First-principles data

1. In2O [Pn-3m], at 2 GPa: RPBE density of states within about 0.2 eV of the Fermi level 0.490 states/eV per atom
2. SnCSi [#8]: GGA-PBEsol density of states within about 0.2 eV of the Fermi level 0.201 states/eV per atom
3. SnSi<sub>3</sub>Ge<sub>4</sub> [#156]: GGA-PBE density of states within about 0.2 eV of the Fermi level 0.093 states/eV per atom
4. NiCoFe<sub>2</sub> [#160]: WC density of states within about 0.2 eV of the Fermi level 1.199 states/eV per atom, mean Fermi velocity 2.292 10⁵ m/s, spin polarisation near the Fermi level -59.84 %, largest spin moment on one atom 2.532 μB